Simulation summary

- ScNiSi3 (100) surface (Cmmm), film 5.7 angstroms in thickness: r2SCAN+rVV10 workfunction 4.70 eV
- Hf4C3S (R-3m), point defect O_i (q = 0), supercell of 32 atoms: PBEsol density of states within about 0.4 eV of the Fermi energy 0.200 states/eV per atom